Computed values

intermetallic IrCo₄Ni₂ (R3m, No. 160) by r2SCAN -> net magnetization 1.34 μ_B/atom
intermetallic YReNi₄ (F-43m, No. 216) by r2SCAN+rVV10 -> net magnetization 0.67 μ_B/atom
radium iridium platinum oxide (RaIrPtO₆) (P312, No. 149) by PBEsol -> net magnetization 0.11 μ_B/atom
zirconium cobalt arsenide (Zr₂CoAs₂) (P6₃/mmc, No. 194) by revTPSS -> net magnetization 0.14 μ_B/atom